Relaxed structures from a DFT study of a neutral S atom on N's site in clean GaN(11-20)

They can include metastable forms and reference structures, such as a clean host or a free molecule. Learned potentials proposed many of the starting structures, and made any amorphous part.

A slab (Ga64H16N63S, net moment 1 μB), relaxed in r2SCAN+rVV10 with the first 32 atoms held:
144
Lattice="11.0051 0 0 0 10.3482 0 0 0 25" pbc="T T F"
H 1.093 2.071 6
H 6.595 2.071 6
H 4.41 4.658 6
H 9.912 4.658 6
H 1.093 7.245 6
H 6.595 7.245 6
H 4.41 9.832 6
H 9.912 9.832 6
H 4.145 2.281 6.458
H 9.648 2.281 6.458
H 1.357 4.868 6.458
H 6.86 4.868 6.458
H 4.145 7.455 6.458
H 9.648 7.455 6.458
H 1.357 10.042 6.458
H 6.86 10.042 6.458
Ga 3.668 0 7.284
Ga 9.171 0 7.284
N 3.668 1.949 7.284
N 9.171 1.949 7.284
Ga 1.834 2.587 7.284
Ga 7.337 2.587 7.284
N 1.834 4.536 7.284
N 7.337 4.536 7.284
Ga 3.668 5.174 7.284
Ga 9.171 5.174 7.284
N 3.668 7.123 7.284
N 9.171 7.123 7.284
Ga 1.834 7.761 7.284
Ga 7.337 7.761 7.284
N 1.834 9.71 7.284
N 7.337 9.71 7.284
Ga 0.864 5.201 8.848
Ga 0.892 0.03 8.87
Ga 6.407 0.035 8.874
N 0.942 1.974 8.895
N 6.445 1.983 8.903
Ga 4.608 2.597 8.878
Ga 10.112 2.605 8.875
N 4.571 4.553 8.871
N 10.064 4.55 8.88
Ga 6.412 5.202 8.879
N 0.937 7.145 8.893
N 6.445 7.145 8.899
Ga 4.623 7.806 8.855
Ga 10.111 7.795 8.871
N 4.576 9.736 8.885
N 10.067 9.738 8.894
Ga 3.53 5.294 10.281
N 3.667 1.917 10.443
N 1.781 4.557 10.441
N 7.378 4.558 10.447
N 3.667 7.195 10.443
N 7.342 9.735 10.449
Ga 9.178 0.026 10.494
N 9.195 1.975 10.469
Ga 1.84 2.598 10.492
Ga 7.358 2.599 10.499
Ga 9.217 5.196 10.481
N 9.197 7.146 10.462
Ga 1.811 7.801 10.494
Ga 7.368 7.799 10.472
N 1.804 9.736 10.464
Ga 3.648 10.312 10.474
Ga 0.911 0.028 12.084
N 6.468 1.911 12.079
N 0.935 1.979 12.082
Ga 4.595 2.273 12.088
Ga 10.098 2.608 12.087
S 4.579 4.537 12.105
N 10.095 4.559 12.085
Ga 0.921 5.196 12.094
Ga 6.702 5.288 12.092
N 0.928 7.142 12.08
N 6.463 7.189 12.075
Ga 4.592 7.759 12.092
Ga 10.092 7.781 12.085
N 4.582 9.722 12.081
N 10.084 9.731 12.078
Ga 6.456 10.308 12.083
Ga 9.183 0.015 13.697
N 3.66 1.909 13.705
N 9.187 1.964 13.67
Ga 1.835 2.591 13.707
Ga 7.349 2.595 13.702
N 7.383 4.55 13.7
N 1.793 4.55 13.707
Ga 9.217 5.182 13.729
N 9.187 7.134 13.67
N 3.657 7.184 13.701
Ga 1.804 7.791 13.701
Ga 7.357 7.785 13.725
N 1.813 9.727 13.668
N 7.35 9.722 13.681
Ga 3.656 10.306 13.728
Ga 3.535 5.289 13.976
Ga 0.908 0.017 15.277
Ga 6.424 0.019 15.277
N 0.933 1.965 15.284
N 6.434 1.967 15.268
Ga 4.596 2.589 15.295
Ga 10.094 2.593 15.282
N 10.08 4.54 15.308
Ga 0.885 5.183 15.323
Ga 6.427 5.184 15.332
N 0.923 7.135 15.28
N 6.431 7.131 15.268
Ga 4.609 7.789 15.31
Ga 10.089 7.774 15.281
N 4.584 9.726 15.295
N 10.079 9.724 15.276
N 4.58 4.544 15.353
N 9.171 1.941 16.877
N 3.679 1.953 16.893
Ga 1.866 2.597 16.943
Ga 7.352 2.61 16.943
N 1.858 4.542 16.893
N 7.328 4.535 16.893
N 3.664 7.119 16.88
N 9.167 7.115 16.873
Ga 1.854 7.763 16.932
N 1.835 9.708 16.869
N 7.337 9.693 16.864
Ga 9.144 10.346 16.93
Ga 3.652 0.012 16.95
Ga 3.701 5.177 17.042
Ga 9.126 5.165 16.96
Ga 7.335 7.735 16.951
Ga 0.736 0.115 18.261
Ga 6.229 0.093 18.258
Ga 4.782 2.734 18.312
Ga 10.266 2.705 18.269
Ga 0.751 5.294 18.281
Ga 4.777 7.865 18.278
Ga 10.255 7.874 18.265
N 6.428 1.897 18.447
N 0.929 1.923 18.465
N 4.6 4.529 18.549
N 10.094 4.513 18.473
N 0.925 7.11 18.466
N 6.426 7.101 18.469
N 4.554 9.681 18.479
N 10.075 9.686 18.461
Ga 6.413 5.211 18.629
